PBEsol run on C2Hf4Si (space group #63) finished: polycrystalline shear wave velocity = 3.081 km s⁻¹, θ_D from elastic constants = 411.7 K
HSEsol run on HfSbTe (space group #71), (100) surface, t_film = 3.8 Å finished: calculated E_gap = 0.58 eV
WC run on Co2Ge2Ni (space group #51), gold on the cobalt site (AuCo) (10-fold site), 1 out of 12 (remark: doubtful: the smearing may have much effect on the result) finished: total spin moment per cell = 0.048 μ_B, maximum site-projected spin moment = 0.005 μ_B
r2SCAN run on C5Si3TaTi (space group #156), neutral vacant titanium site (VTi), relative to the pure elements, supercell of 40 atoms finished: formation energy = 6.05 eV
HSE03 run on Ag3F7Mn (space group #8), (010) surface, t_film = 3.5 Å finished: calculated E_gap = 2.88 eV
HSE06 run on MoO6V2 (space group #136), (001) surface, t_film = 4.1 Å finished: vacuum work function = 4.19 eV
r2SCAN run on Ge (space group #164), titanium at a substitutional site (TiGe), 1 out of 36 finished: calculated maximum bandgap in the neighbourhood of the Fermi energy = 0.376 eV, calculated energy of the lowest unoccupied state relative to the highest occupied state = 0.376 eV
HSE06 run on pyrite-type N2Pd (space group #205), sulfur on the nitrogen site (SN), 1 out of 32 finished: calculated energy of the lowest unoccupied state relative to the highest occupied state = 0.000 eV
SevenNet-l3i5+D3(BJ) (machine-learned potential) run on SnPt2O6 (space group C2/m) (remark: without LO-TO splitting) finished: top zone-centre optical mode = 581 cm^-1
PET-OMAD-S (machine-learned potential) run on GaRu2Sc3 (space group #123) finished: V/N = 16.7 A^3/atom
SevenNet-0 (machine-learned potential) run on Ge11Sn (space group #6), antimony on the germanium site (SbGe) (site 1 of 11), 1 out of 44 finished: substitution energy = 0.24 eV
r2SCAN run on GaPd2Sc (space group #225), (110) surface, t_film = 15.6 Å finished: electronic DOS in a window of about ±0.2 eV centered on the Fermi energy = 0.507 states/eV per atom
BEEF-vdW run on MgSc6Cu5 (space group Cmmm), (010) surface, 20.8 Å film (remark: doubtful: it includes the strain energy of another functional's geometry) finished: surface energy per unit area = 1.26 J m-2
PBEsol run on L21 CeCu2In, silver on the copper site (AgCu), 1 out of 16 (remark: doubtful) finished: spin polarization near E_F = 17.19 %, total spin moment per cell = 1.502 μ_B, maximum site-projected spin moment = 0.185 μ_B
r2SCAN run on MnNi4Pd (space group #2) finished: magnetic moment per atom = 1.15 μ_B/atom
PET-OMAD-S (machine-learned potential) run on chalcopyrite MgSnAs2 (space group I-42d) finished: Voigt–Reuss–Hill shear modulus = 20.44 GPa, Young's modulus E in the Hill approximation = 53.81 GPa, single-crystal elastic constant C11 = 65.92 GPa, single-crystal elastic constant C12 = 40.10 GPa, single-crystal elastic constant C13 = 40.43 GPa, single-crystal elastic constant C33 = 65.82 GPa
PBEsol run on Ir4Ni (space group #87) finished: electronic DOS in a window of about ±0.2 eV centered on the Fermi energy = 1.233 states/eV per atom, Voigt–Reuss–Hill shear modulus = 191.8 GPa, Young's modulus E in the Hill approximation = 487.8 GPa, single-crystal elastic constant C11 = 569.9 GPa, single-crystal elastic constant C12 = 243.2 GPa, single-crystal elastic constant C13 = 259.8 GPa
HSE03 run on AuBa2Cu (space group #38), (010) surface, t_film = 6.8 Å (remark: doubtful: it includes the strain energy of another functional's geometry) finished: surface energy per unit area = 0.53 J m-2
PBEsol run on AlCMo2 (space group #160) finished: V/N = 13.0 A^3/atom
LAK run on HfLu2N4Sc2 (space group #8) (remark: doubtful: it includes the strain energy of another functional's geometry) finished: E_form = -1.71 eV per atom
r2SCAN+D4 run on Cd2HgS2Te (space group I-4m2), (100) surface, 6.5 Å film finished: ionization potential = 5.41 eV
HSE06 run on LaCu2P2 (space group I4/mmm), (100) surface, 3.9 Å film (remark: doubtful: it includes the strain energy of another functional's geometry) finished: surface energy per unit area = 0.99 J m-2
SG4 run on ordered Mg0.5Zn0.125Cd0.375S (space group #1) (remark: doubtful: it includes the strain energy of another functional's geometry) finished: formation energy referenced to the Cm phases of MgCdS2 and MgZnS2 = 1.689 meV per atom
r2SCAN run on GeIn2MgO6 (space group #146), neutral vacant indium site (VIn) (site 2 of 2), 40-atom supercell finished: calculated maximum bandgap in the neighbourhood of the Fermi energy = 2.260 eV, calculated energy of the lowest unoccupied state relative to the highest occupied state = 0.128 eV
HSE12s run on RhPt (space group I41/amd), (110) surface, 5.4 Å film finished: electronic DOS in a window of about ±0.2 eV centered on the Fermi energy = 1.077 states/eV per atom
TM run on C2Hf4N3Ti (space group #71), (010) surface, t_film = 9.0 Å finished: vacuum work function = 2.86 eV
HSE06 run on Au2BiSr2 (space group #65), (110) surface, t_film = 9.0 Å (remark: doubtful: it includes the strain energy of another functional's geometry) finished: surface energy per unit area = 0.79 J m-2
r2SCAN+rVV10 run on CaLa4MgS3Se3 (space group #10) finished: electronic DOS in a window of about ±0.4 eV centered on the Fermi energy = 0.367 states/eV per atom
PBEsol run on MnNiSe2 (space group #164), (10-10) surface, t_film = 9.4 Å finished: surface energy per unit area = 0.61 J m-2
PBEsol run on ordered Ge0.5625Si0.4375 (space group #8), indium on the germanium site (InGe) (site 8 of 9), 1 out of 18 (remark: doubtful: it relaxed to a cell whose proportions differ from the given one's by over 8%) finished: substitution energy = 0.86 eV
HSE06 run on BaNiO3 (space group P63mc), As substituting for Ni, 1 in 6 finished: calculated maximum bandgap in the neighbourhood of the Fermi energy = 1.369 eV, calculated energy of the lowest unoccupied state relative to the highest occupied state = 1.150 eV, total spin moment per cell = 1 μ_B, maximum site-projected spin moment = 0.799 μ_B
HISS run on CaCl3Rb (space group #161), neutral vacant chlorine site (VCl), 30-atom supercell finished: calculated maximum bandgap in the neighbourhood of the Fermi energy = 4.917 eV, calculated energy of the lowest unoccupied state relative to the highest occupied state = 1.029 eV, total spin moment per cell = 1 μ_B, maximum site-projected spin moment = 0.054 μ_B